Relaxed structures from a DFT study of these cases:
- a Si dangling bond (backed by three Si, a centre of the Pb family) with added F near the interface of HfO2/SiO2 on Si(110)
- a Si dangling bond (backed by three Si, a centre of the Pb family) near the interface of HfO2/SiO2 on Si(110)

They can include metastable forms and reference structures, such as a clean host or a free molecule. Learned potentials proposed many of the starting structures, and made any amorphous part.

A periodic cell (H3Hf34O130Si122, charge -1), relaxed in HSE06:
289
Lattice="10.8885 0 0 0 11.549 0 -0.6497 0.8591 35.8661" pbc="T T T"
Si 2.417 5.857 0.204
Si 7.949 6.106 0.29
Si 1.192 7.907 0.342
Si 2.568 9.855 0.28
Si 7.849 9.937 0.317
Si 6.792 3.988 0.354
Si 6.522 0.345 0.533
Si 8.103 2.041 0.537
Si 2.586 2.127 0.485
Si 1.238 0.206 0.583
Si 1.123 3.944 0.567
Si 3.967 5.989 2.084
Si 5.393 7.907 2.083
Si 3.933 9.766 2.231
Si 9.317 9.852 2.236
Si 5.36 4.066 2.267
Si 9.323 5.98 2.252
Si 10.712 7.916 2.288
Si 5.186 0.199 2.401
Si 9.451 2.097 2.428
Si 3.943 2.174 2.386
Si 10.764 0.159 2.466
Si 10.692 4.066 2.459
Si 2.609 5.989 4.102
Si 6.608 7.888 4.129
Si 6.652 0.177 4.235
Si 6.67 4.074 4.219
Si 8.014 6.003 4.199
Si 1.198 7.888 4.199
Si 2.586 9.785 4.188
Si 7.999 9.794 4.19
Si 1.265 0.178 4.303
Si 7.988 2.117 4.257
Si 2.55 2.156 4.271
Si 1.222 4.09 4.304
Si 5.288 0.194 6.138
Si 5.294 4.064 6.125
Si 3.924 5.981 6.086
Si 9.364 5.986 6.127
Si 5.296 7.888 6.084
Si 10.747 7.891 6.138
Si 3.946 9.806 6.12
Si 9.363 9.806 6.124
Si 10.729 0.187 6.151
Si 3.947 2.134 6.152
Si 9.378 2.127 6.17
Si 10.731 4.069 6.212
Si 1.233 0.191 8.02
Si 7.996 5.984 8.032
Si 6.615 7.889 8.022
Si 7.984 9.806 8.048
Si 6.64 0.201 8.054
Si 2.58 2.129 8.065
Si 8.007 2.129 8.095
Si 1.217 4.049 8.131
Si 6.645 4.052 8.051
Si 2.587 5.963 8.056
Si 1.235 7.901 8.05
Si 2.591 9.82 8.055
Si 9.42 5.995 9.895
Si 5.253 7.884 9.945
Si 10.705 11.728 9.859
Si 3.898 2.136 10.014
Si 9.411 2.122 10.004
Si 5.313 4.027 9.993
Si 3.92 5.931 10.022
Si -0.131 7.916 9.957
Si 3.915 9.825 10.021
Si 9.359 9.815 9.96
Si 5.273 11.751 9.965
Si -0.156 4.071 10.06
Si 1.126 11.735 11.746
Si 2.376 2.17 11.846
Si 6.858 4.02 11.793
Si 8.091 5.995 11.784
Si 6.706 7.876 11.774
Si 6.672 11.767 11.838
Si 1.247 7.867 11.867
Si 8.036 9.822 11.918
Si 8.11 2.054 11.967
Si 2.55 5.939 11.978
Si 2.521 9.844 11.956
Si 1.033 4.069 12.117
Si 5.38 4.099 13.521
Si 5.158 0.43 13.591
Si 3.845 2.342 13.591
Si 5.385 8.005 13.67
Si 4.096 9.92 13.727
Si -0.135 11.708 13.689
Si 4.075 6.002 13.789
Si 9.283 5.992 13.785
Si -0.08 7.782 13.769
Si 9.483 9.685 13.819
Si 9.219 1.895 14.096
Si 10.443 3.987 14.131
O 1.221 11.853 14.672
H 5.877 0.67 14.844
H 8.299 6.203 14.884
O 6.34 8.34 14.968
O 3.304 2.78 15.124
O 5.641 3.96 15.193
O 0.819 7.8 15.183
O 3.516 5.475 15.284
O 8.741 9.338 15.262
O 8.25 1.478 15.398
O 3.844 9.712 15.358
O 0.231 4.223 15.651
Si 4.118 4.034 15.833
Si 7.271 9.234 15.926
O 6.852 10.794 16.122
Si 1.243 11.528 16.238
O 0.418 10.147 16.388
Si 7.623 0.591 16.622
Si 0.912 8.617 16.559
Si 3.434 9.903 16.882
O 2.684 11.34 16.929
O 0.505 1.141 17.018
Si -0.148 4.493 17.183
O 2.409 8.671 17.175
O 7.193 8.499 17.35
O 4.054 3.923 17.426
O 9.384 5.373 17.353
O 6.545 1.425 17.528
O 8.792 11.66 17.642
O -0.052 8.021 17.683
O 10.412 3.16 18.03
O 1.035 5.25 17.991
O 4.512 9.912 18.09
Si 0.478 1.929 18.399
O 7.047 5.894 18.647
Si 8.635 5.757 18.707
O 1.933 2.32 19.007
Si 6.523 1.811 19.108
O 8.98 7.332 19.158
Hf 6.856 7.947 19.175
Si 10.48 8.002 19.234
O 7.308 3.177 19.346
Hf 3.656 3.719 19.337
Hf 9.126 11.138 19.491
O -0.102 1.018 19.643
Si 1.235 5.535 19.593
Si 4.227 9.492 19.65
O 4.776 7.917 19.672
O 5.016 2.064 19.75
O 2.82 5.563 19.818
O 7.723 9.631 19.881
O 7.273 0.624 19.971
O 0.579 6.977 19.987
O 10.38 9.44 19.967
O 8.989 4.995 20.091
O 2.741 9.812 20.137
O 0.563 4.367 20.477
O 5.013 4.797 20.502
Hf 6.988 4.564 20.725
O 5.245 10.142 20.719
O 6.698 6.733 21.016
Hf 1.612 1.471 21.072
O 3.004 2.953 21.127
Hf 4.492 6.655 21.427
O 9.039 11.295 21.531
Hf 6.917 10.775 21.599
O 3.173 12.038 21.8
Hf 10.09 4.671 21.927
Hf 4.589 2.111 21.985
O 3.09 7.976 22.025
O 0.723 11.206 21.99
O 6.386 3.074 22.065
O 9.543 7.461 22.109
Hf 2.488 10.005 22.147
Hf 9.993 9.445 22.236
O 8.07 5.039 22.52
O 7.791 9.222 22.597
O 5.655 12.011 22.629
O 9.446 2.895 22.708
O 1.013 2.165 22.824
O 3.398 5.588 22.796
Hf 7.731 7.134 22.815
O 0.949 8.791 22.945
O 0.518 5.559 22.985
O 5.605 7.408 23.108
Hf 10.138 0.889 23.242
Hf 1.78 6.985 23.453
O 3.752 2.902 23.722
Hf 7.571 2.912 23.757
O 3.781 10.023 23.768
O 8.228 0.988 23.876
O 9.795 10.504 23.895
O 5.968 4.689 24.459
Hf 4.005 4.852 24.541
Hf 4.877 8.495 24.636
O 6.277 10.127 24.634
Hf 4.963 11.68 24.585
Hf 1.909 2.304 24.746
O 6.048 1.873 24.804
O 8.325 6.713 24.753
O 3.332 7.118 24.831
O 0.195 1.163 25.011
O 3.128 0.783 25.261
O 2.086 4.284 25.275
O 0.692 6.802 25.359
Hf 8.271 10.531 25.415
O 7.939 3.523 25.653
Hf 7.138 5.448 26.023
O 5.856 7.09 26.008
O 9.67 9.182 25.982
Hf 9.797 7.312 26.118
O 8.903 12.016 26.465
O 4.503 9.236 26.605
O 5.247 11.812 26.642
O 3.888 5.423 26.663
Hf 6.425 2.35 26.752
Hf 1.75 5.684 26.82
O 1.598 2.057 26.891
O 7.353 9.866 27.082
Hf -0.096 12.08 27.056
O 4.399 2.573 27.214
O 8.579 6.131 27.327
Hf 3.246 0.807 27.425
O 6.221 4.28 27.416
O 1.73 10.842 27.383
Hf 4.455 7.345 27.48
O 0.144 4.679 27.578
O 2.443 7.55 27.616
Hf 5.71 10.214 27.935
O -0.125 7.415 27.974
Hf 1.106 9.045 28.283
Hf 4.396 4.194 28.447
O 6.83 1.637 28.512
O -0.431 1.773 28.478
O 2.456 4.558 28.482
O -0.504 10.464 28.484
Hf 1.031 3.054 28.719
O 5.348 8.508 28.945
Hf 9.76 5.676 28.996
O 4.897 6.071 29.044
O 4.282 11.444 29.018
O 2.624 1.834 29.27
O 8.248 4.62 29.732
O 8.037 11.298 29.664
Si 9.505 10.651 29.847
Si 7.308 1.161 29.969
O 0.183 4.352 30.139
O 1.713 8.957 30.085
O 4.667 3.299 30.334
O 9.214 9.182 30.344
Hf 4.096 1.145 30.609
O 8.328 2.197 30.636
O 9.714 6.758 30.638
Hf 5.35 7.226 30.667
O 6.021 0.909 30.898
O -0.484 11.5 30.873
O 7.214 7.572 31.047
Si 8.162 3.746 31.08
Si 8.776 7.92 31.228
O 3.962 8.394 31.36
Si 2.373 8.485 31.51
O 0.404 2.322 31.628
Si 0.04 3.905 31.715
Si 5.18 4.045 31.741
O 4.825 5.593 31.713
O 6.778 3.906 31.88
O 1.768 7.046 31.925
Si -0.236 0.904 32.141
O 9.378 4.094 32.11
O 3.295 11.772 32.127
O 1.093 4.664 32.664
O 1.985 9.524 32.664
O 4.425 3.101 32.836
O 9.005 8.342 32.763
O 9.28 1.108 32.953
O 0.87 11.802 33.092
Si 1.264 6.2 33.201
Si 2.28 11.032 33.153
O -0.212 6.609 33.67
Si 9.573 7.691 34.112
Si 8.954 1.111 34.538
Si 4.372 3.059 34.478
O 2.254 6.411 34.478
O 2.734 10.955 34.707
O 8.409 6.937 34.919
O 8.146 11.304 34.896
O 5.051 1.69 35.015
O 8.172 2.472 34.955
O 2.827 3.07 34.951
O 5.14 4.407 34.956
O -0.586 8.836 34.99
O -0.505 1.176 35.248
H -0.468 4.636 35.292
Si 5.873 8.833 35.858

A periodic cell (FH3Hf34O130Si122, charge -2), relaxed in r2SCAN:
290
Lattice="10.8885 0 0 0 11.549 0 -0.6497 0.8591 35.8661" pbc="T T T"
Si 2.372 5.791 0.191
Si 6.726 3.886 0.338
Si 7.995 5.918 0.273
Si 1.154 7.849 0.335
Si 6.678 7.892 0.271
Si 2.515 9.802 0.272
Si 7.863 9.958 0.319
Si 6.456 0.296 0.508
Si 8.062 1.969 0.521
Si 2.548 2.062 0.459
Si 1.075 3.875 0.532
Si 1.19 0.158 0.568
Si 3.895 5.896 2.086
Si 5.28 7.838 2.2
Si 3.858 9.73 2.231
Si 5.32 3.996 2.268
Si 9.302 5.909 2.269
Si 10.688 7.846 2.289
Si 9.281 9.776 2.257
Si 5.152 0.134 2.397
Si 9.395 2.027 2.419
Si 3.896 2.108 2.363
Si 10.661 3.98 2.444
Si 10.721 0.096 2.455
Si 2.562 5.932 4.12
Si 6.621 0.137 4.235
Si 6.636 4.013 4.219
Si 7.98 5.933 4.211
Si 1.163 7.84 4.204
Si 6.602 7.837 4.162
Si 2.543 9.735 4.204
Si 7.968 9.751 4.212
Si 1.227 0.134 4.295
Si 2.522 2.1 4.268
Si 7.963 2.064 4.272
Si 1.187 4.034 4.302
Si 3.933 2.114 6.147
Si 5.282 4.032 6.139
Si 3.912 5.953 6.087
Si 9.356 5.961 6.129
Si 5.274 7.862 6.101
Si 3.933 9.793 6.12
Si 9.359 9.789 6.133
Si 5.273 0.169 6.151
Si 10.717 0.161 6.162
Si 9.37 2.108 6.172
Si 10.722 4.04 6.227
Si 10.731 7.86 6.153
Si 1.24 0.206 8.016
Si 6.648 0.209 8.05
Si 7.999 5.984 8.045
Si 6.627 7.9 8.023
Si 2.586 2.133 8.074
Si 8.009 2.127 8.105
Si 1.23 4.064 8.134
Si 6.654 4.058 8.054
Si 2.594 5.97 8.069
Si 1.244 7.913 8.05
Si 2.592 9.827 8.066
Si 7.993 9.812 8.066
Si 9.45 6.041 9.895
Si -0.157 11.774 9.867
Si 3.93 2.171 10.006
Si 9.436 2.17 10.004
Si 5.343 4.055 10.012
Si 3.954 5.965 10.026
Si 5.277 7.918 9.951
Si -0.098 7.958 9.971
Si 3.943 9.863 10.013
Si 9.394 9.858 9.965
Si 5.3 11.782 9.971
Si -0.132 4.112 10.071
Si 1.175 11.79 11.741
Si 6.906 4.076 11.806
Si 8.135 6.051 11.795
Si 6.745 7.932 11.77
Si 6.716 11.829 11.841
Si 2.421 2.225 11.851
Si 1.299 7.924 11.87
Si 8.075 9.878 11.933
Si 8.163 2.113 11.98
Si 2.594 5.988 11.99
Si 2.574 9.9 11.963
Si 1.071 4.121 12.116
Si 5.432 4.153 13.544
Si 5.211 0.497 13.607
Si 3.886 2.401 13.599
Si 5.42 8.053 13.669
Si 4.148 9.984 13.736
Si -0.08 11.751 13.693
Si 9.335 6.049 13.795
Si 4.114 6.056 13.799
Si -0.025 7.836 13.774
Si 9.53 9.737 13.826
Si 9.276 1.941 14.104
Si 10.49 4.034 14.139
O 1.281 11.863 14.693
H 5.931 0.774 14.856
H 8.353 6.272 14.897
O 6.384 8.37 14.977
O 3.33 2.828 15.144
O 5.679 4.013 15.233
O 0.881 7.863 15.197
O 3.544 5.533 15.307
O 8.797 9.39 15.289
O 8.296 1.519 15.418
O 3.882 9.775 15.377
O 0.298 4.269 15.67
Si 4.144 4.087 15.842
Si 7.316 9.267 15.922
O 6.872 10.82 16.135
Si 1.276 11.565 16.261
O 0.445 10.19 16.462
Si 7.643 0.625 16.614
Si 0.959 8.659 16.584
Si 3.476 9.956 16.899
O 0.519 1.192 17.015
O 2.713 11.39 16.979
Si -0.094 4.532 17.195
O 2.456 8.718 17.21
O 4.071 3.972 17.447
O 9.442 5.424 17.369
O 7.237 8.527 17.356
O 6.556 1.45 17.53
O -0.002 8.025 17.7
O 8.803 11.69 17.66
O 1.096 5.27 18.027
O 10.434 3.208 18.057
O 4.564 9.956 18.112
Si 0.487 1.961 18.404
Si 8.669 5.782 18.716
O 7.077 5.903 18.65
O 1.95 2.342 19.02
Si 6.53 1.821 19.11
O 9.004 7.358 19.177
Hf 6.872 7.963 19.162
Si 10.509 8.023 19.245
Hf 3.667 3.73 19.34
O 7.333 3.18 19.365
Hf 9.139 11.158 19.496
Si 1.271 5.564 19.629
O -0.094 1.044 19.652
O 4.788 7.921 19.66
Si 4.241 9.499 19.651
O 5.018 2.077 19.751
O 2.857 5.605 19.879
O 7.73 9.641 19.897
O 7.27 0.63 19.981
O 0.598 7 20.024
O 10.399 9.464 19.981
O 9.016 5.014 20.104
O 2.743 9.813 20.122
O 0.599 4.383 20.504
O 5.039 4.796 20.501
Hf 7.012 4.574 20.731
O 5.234 10.132 20.762
O 6.709 6.74 21.02
Hf 1.624 1.496 21.073
O 3.009 2.981 21.152
Hf 4.49 6.649 21.402
O 9.049 11.313 21.544
Hf 6.922 10.78 21.605
O 3.185 12.047 21.785
Hf 10.105 4.68 21.934
Hf 4.597 2.124 21.993
O 3.09 7.977 22.014
O 0.734 11.219 21.996
O 6.396 3.081 22.07
O 9.551 7.461 22.105
Hf 2.496 10.015 22.129
Hf 10 9.449 22.234
O 8.081 5.041 22.543
O 7.806 9.232 22.617
O 5.672 12.021 22.628
O 9.454 2.891 22.69
O 1.022 2.178 22.839
O 3.405 5.592 22.803
Hf 7.732 7.144 22.814
O 0.953 8.8 22.947
O 0.524 5.567 23.009
O 5.606 7.421 23.108
Hf 10.146 0.892 23.227
Hf 1.79 7 23.453
O 3.751 2.907 23.742
Hf 7.586 2.922 23.751
O 3.784 10.034 23.756
O 8.238 0.989 23.89
O 9.809 10.507 23.901
O 5.969 4.696 24.451
Hf 4.004 4.844 24.54
Hf 4.877 8.507 24.625
O 6.282 10.138 24.628
Hf 4.966 11.692 24.574
O 6.047 1.889 24.791
Hf 1.906 2.303 24.755
O 8.326 6.734 24.758
O 3.326 7.146 24.839
O 0.183 1.16 25.017
O 3.125 0.773 25.266
O 2.067 4.285 25.28
O 0.683 6.816 25.367
Hf 8.274 10.541 25.396
O 7.952 3.53 25.652
Hf 7.138 5.457 26.016
O 5.856 7.095 26.005
O 9.705 9.212 25.996
Hf 9.791 7.334 26.122
O 8.868 12.026 26.481
O 4.505 9.252 26.61
O 5.269 11.818 26.641
Hf 6.429 2.352 26.74
O 3.876 5.426 26.655
Hf 1.732 5.68 26.817
O 1.592 2.048 26.897
O 7.364 9.828 27.059
Hf -0.113 12.066 27.05
O 4.384 2.573 27.184
O 8.566 6.14 27.335
Hf 3.249 0.794 27.423
O 6.214 4.285 27.404
O 1.726 10.839 27.386
Hf 4.451 7.351 27.468
O 0.129 4.66 27.568
O 2.438 7.554 27.614
Hf 5.734 10.21 27.933
O -0.129 7.401 27.983
Hf 1.099 9.037 28.271
Hf 4.384 4.183 28.428
O 6.797 1.666 28.523
O -0.447 1.753 28.483
O 2.443 4.551 28.483
O 10.355 10.438 28.46
Hf 1.024 3.035 28.718
O 5.363 8.501 28.943
Hf 9.75 5.659 28.985
O 4.881 6.062 29.033
O 4.29 11.44 29.022
O 2.615 1.821 29.276
O 7.993 11.286 29.619
O 8.231 4.61 29.732
Si 9.458 10.617 29.812
Si 7.285 1.157 29.965
O 0.168 4.331 30.132
O 1.684 8.949 30.084
O 4.672 3.285 30.302
O 9.129 9.15 30.302
Hf 4.083 1.133 30.621
O 8.326 2.179 30.627
O 9.728 6.74 30.635
Hf 5.328 7.197 30.657
O -0.527 11.453 30.847
O 6.013 0.903 30.919
Si 8.149 3.728 31.08
O 7.2 7.489 31.05
Si 8.755 7.883 31.211
O 3.95 8.387 31.341
Si 2.357 8.453 31.498
O 0.383 2.279 31.597
Si 0.03 3.868 31.704
Si 5.162 4.016 31.724
O 4.794 5.565 31.712
O 6.762 3.88 31.883
O 1.781 6.992 31.887
Si -0.263 0.862 32.112
O 9.37 4.069 32.111
O 3.27 11.721 32.115
O 1.1 4.613 32.648
O 8.982 8.323 32.744
O 1.956 9.468 32.671
O 4.387 3.035 32.783
O 9.246 1.074 32.915
Si 2.252 10.984 33.149
O 0.837 11.751 33.065
Si 1.267 6.157 33.173
O -0.219 6.577 33.605
Si 9.556 7.634 34.079
Si 4.318 2.983 34.434
Si 8.932 1.085 34.504
O 2.241 6.369 34.458
O 2.708 10.914 34.702
O 8.39 6.83 34.849
F 5.06 8.686 34.83
O 8.119 2.428 34.916
O 2.771 2.99 34.898
O 5.089 4.333 34.912
O 8.146 11.261 34.871
O 5.007 1.613 34.963
O 10.246 8.774 34.987
O -0.524 1.167 35.201
H -0.516 4.569 35.251

A periodic cell (FH3Hf34O130Si122, charge -1, net moment 1 μB), relaxed in r2SCAN:
290
Lattice="10.8885 0 0 0 11.549 0 -0.6497 0.8591 35.8661" pbc="T T T"
Si 2.389 5.818 0.177
Si 6.741 3.917 0.336
Si 8.011 5.948 0.267
Si 1.168 7.875 0.324
Si 6.698 7.925 0.268
Si 2.529 9.831 0.258
Si 7.885 9.993 0.322
Si 6.476 0.331 0.51
Si 8.081 2.003 0.514
Si 2.567 2.095 0.46
Si 1.091 3.905 0.53
Si 1.209 0.189 0.561
Si 3.911 5.925 2.081
Si 5.294 7.869 2.196
Si 3.871 9.762 2.225
Si 5.338 4.028 2.266
Si 9.318 5.94 2.268
Si 10.706 7.875 2.283
Si 9.302 9.805 2.262
Si 10.739 0.127 2.448
Si 5.167 0.165 2.395
Si 3.915 2.14 2.365
Si 9.413 2.058 2.415
Si 10.677 4.012 2.44
Si 2.576 5.956 4.114
Si 6.63 0.158 4.237
Si 6.647 4.038 4.22
Si 7.994 5.96 4.208
Si 1.175 7.862 4.205
Si 6.612 7.861 4.165
Si 2.554 9.761 4.199
Si 7.98 9.775 4.212
Si 1.235 0.156 4.295
Si 2.531 2.124 4.263
Si 7.973 2.087 4.264
Si 1.196 4.058 4.3
Si 5.276 0.182 6.15
Si 3.932 2.123 6.149
Si 5.284 4.046 6.135
Si 3.912 5.964 6.089
Si 9.358 5.973 6.133
Si 5.277 7.875 6.101
Si 3.933 9.802 6.123
Si 9.36 9.799 6.139
Si 10.72 0.176 6.16
Si 9.369 2.117 6.174
Si 10.724 4.052 6.222
Si 10.737 7.875 6.151
Si 1.235 0.201 8.023
Si 7.995 5.985 8.045
Si 6.619 7.896 8.027
Si 6.641 0.208 8.059
Si 2.581 2.133 8.074
Si 8.005 2.13 8.106
Si 1.222 4.058 8.137
Si 6.647 4.057 8.057
Si 2.588 5.968 8.068
Si 1.238 7.909 8.057
Si 2.589 9.826 8.067
Si 7.985 9.812 8.066
Si 9.433 6.022 9.904
Si -0.173 11.754 9.868
Si 9.422 2.15 10.01
Si 3.914 2.157 10.015
Si 5.329 4.045 10.01
Si 3.937 5.951 10.03
Si -0.116 7.941 9.972
Si 5.264 7.905 9.955
Si 3.929 9.848 10.025
Si 9.373 9.84 9.972
Si 5.288 11.771 9.979
Si -0.145 4.096 10.072
Si 1.149 11.765 11.748
Si 6.882 4.052 11.811
Si 8.115 6.027 11.803
Si 6.725 7.907 11.779
Si 2.395 2.201 11.851
Si 1.273 7.901 11.876
Si 8.056 9.853 11.94
Si 6.696 11.803 11.855
Si 8.14 2.088 11.985
Si 2.57 5.968 11.99
Si 2.55 9.877 11.971
Si 1.051 4.1 12.124
Si 5.401 4.128 13.541
Si 5.183 0.472 13.614
Si 3.857 2.374 13.601
Si 5.402 8.032 13.677
Si 4.125 9.958 13.747
Si -0.101 11.733 13.702
Si 4.091 6.034 13.803
Si 9.312 6.027 13.807
Si -0.044 7.813 13.785
Si 9.513 9.715 13.838
Si 9.254 1.922 14.114
Si 10.472 4.017 14.151
O 1.264 11.857 14.687
H 5.893 0.748 14.867
H 8.324 6.248 14.903
O 6.373 8.35 14.973
O 3.304 2.807 15.139
O 5.654 3.984 15.221
O 0.867 7.839 15.197
O 3.522 5.507 15.304
O 8.78 9.364 15.292
O 8.271 1.5 15.413
O 3.871 9.747 15.383
O 0.283 4.252 15.67
Si 4.122 4.061 15.846
Si 7.298 9.249 15.931
O 6.859 10.805 16.124
Si 1.265 11.553 16.258
O 0.437 10.174 16.437
Si 7.629 0.605 16.622
Si 0.944 8.643 16.584
Si 3.463 9.939 16.907
O 0.509 1.178 17.012
O 2.705 11.376 16.966
Si -0.107 4.521 17.2
O 2.44 8.703 17.211
O 4.058 3.949 17.444
O 9.429 5.412 17.363
O 7.217 8.512 17.359
O 6.543 1.433 17.53
O -0.024 8.019 17.695
O 8.795 11.67 17.653
O 1.085 5.264 18.019
O 10.425 3.194 18.052
O 4.552 9.946 18.113
Si 0.481 1.948 18.404
O 7.067 5.895 18.647
Si 8.659 5.773 18.714
O 1.943 2.331 19.015
Si 6.523 1.813 19.111
O 8.995 7.347 19.176
Hf 6.864 7.951 19.176
Si 10.497 8.015 19.245
Hf 3.657 3.727 19.346
O 7.323 3.174 19.354
Hf 9.13 11.148 19.499
O -0.101 1.03 19.648
Si 1.264 5.559 19.623
O 4.783 7.916 19.665
Si 4.237 9.494 19.659
O 5.012 2.071 19.753
O 2.851 5.597 19.868
O 7.723 9.634 19.897
O 7.264 0.623 19.981
O 0.595 6.996 20.015
O 10.392 9.457 19.976
O 9.01 5.002 20.098
O 2.739 9.809 20.126
O 0.593 4.377 20.496
O 5.033 4.787 20.503
Hf 7.008 4.564 20.73
O 5.232 10.129 20.764
O 6.707 6.731 21.019
Hf 1.619 1.484 21.074
O 3.004 2.973 21.148
Hf 4.49 6.644 21.411
O 9.045 11.306 21.542
Hf 6.919 10.775 21.613
O 3.183 12.042 21.784
Hf 10.103 4.672 21.932
Hf 4.597 2.116 21.983
O 3.091 7.972 22.018
O 0.732 11.213 21.994
O 6.396 3.07 22.064
O 9.55 7.455 22.099
Hf 2.494 10.008 22.135
Hf 9.999 9.442 22.235
O 8.079 5.034 22.538
O 7.804 9.224 22.614
O 5.661 12.019 22.631
O 9.452 2.884 22.689
O 1.021 2.174 22.833
O 3.405 5.583 22.802
Hf 7.735 7.136 22.815
O 0.952 8.793 22.947
O 0.524 5.559 23.005
O 5.607 7.413 23.107
Hf 10.144 0.887 23.228
Hf 1.788 6.991 23.455
O 3.759 2.893 23.733
Hf 7.584 2.918 23.751
O 3.785 10.029 23.758
O 8.234 0.982 23.885
O 9.806 10.501 23.899
O 5.977 4.689 24.448
Hf 4.011 4.836 24.538
Hf 4.878 8.501 24.625
O 6.285 10.134 24.627
Hf 4.97 11.686 24.58
O 6.052 1.883 24.796
Hf 1.908 2.298 24.75
O 8.333 6.732 24.756
O 3.33 7.136 24.838
O 0.186 1.156 25.014
O 3.128 0.769 25.262
O 2.075 4.28 25.275
O 0.686 6.814 25.365
Hf 8.277 10.541 25.399
O 7.959 3.526 25.65
Hf 7.146 5.453 26.016
O 5.862 7.09 26.002
O 9.711 9.215 25.998
Hf 9.796 7.337 26.123
O 8.871 12.029 26.481
O 4.51 9.246 26.607
O 5.272 11.813 26.642
Hf 6.441 2.349 26.741
O 3.886 5.42 26.651
Hf 1.742 5.678 26.811
O 1.596 2.048 26.891
Hf -0.109 12.067 27.049
O 7.369 9.828 27.061
O 4.394 2.57 27.181
O 8.573 6.14 27.334
Hf 3.253 0.794 27.42
O 6.224 4.281 27.404
O 1.733 10.839 27.383
Hf 4.457 7.345 27.466
O 0.136 4.663 27.566
O 2.444 7.55 27.613
Hf 5.736 10.206 27.931
O -0.126 7.407 27.985
Hf 1.109 9.039 28.268
Hf 4.391 4.18 28.423
O 6.801 1.66 28.526
O -0.44 1.753 28.484
O 2.451 4.553 28.479
O 10.366 10.443 28.46
Hf 1.031 3.038 28.71
O 5.367 8.498 28.941
Hf 9.761 5.665 28.983
O 4.89 6.058 29.032
O 4.294 11.437 29.02
O 2.626 1.826 29.269
O 8.006 11.287 29.627
O 8.243 4.614 29.73
Si 9.471 10.621 29.812
Si 7.295 1.157 29.968
O 0.181 4.334 30.13
O 1.701 8.96 30.082
O 4.68 3.287 30.304
O 9.149 9.152 30.3
Hf 4.094 1.134 30.609
O 8.336 2.182 30.628
O 9.74 6.738 30.642
Hf 5.34 7.202 30.65
O 6.022 0.905 30.923
O -0.513 11.456 30.851
Si 8.161 3.732 31.077
O 7.211 7.498 31.052
Si 8.768 7.886 31.206
O 3.967 8.394 31.346
Si 2.374 8.465 31.493
O 0.402 2.286 31.604
Si 0.042 3.874 31.701
Si 5.175 4.026 31.717
O 4.806 5.573 31.712
O 6.775 3.886 31.883
O 1.793 7.005 31.885
Si -0.249 0.87 32.108
O 9.382 4.07 32.111
O 3.275 11.739 32.113
O 1.106 4.624 32.652
O 8.995 8.334 32.741
O 1.972 9.475 32.673
O 4.402 3.057 32.792
O 9.261 1.09 32.914
Si 2.261 10.996 33.14
O 0.84 11.754 33.076
Si 1.282 6.168 33.166
O -0.197 6.597 33.622
Si 9.573 7.655 34.072
Si 4.333 3.012 34.433
Si 8.951 1.119 34.498
O 2.259 6.381 34.456
O 2.723 10.933 34.698
F 5.076 8.731 34.836
O 8.129 2.458 34.912
O 2.788 3.021 34.905
O 5.1 4.364 34.922
O 8.409 6.852 34.854
O 8.174 11.293 34.885
O 5.019 1.644 34.976
O -0.635 8.8 34.988
O -0.51 1.221 35.205
H -0.502 4.594 35.253
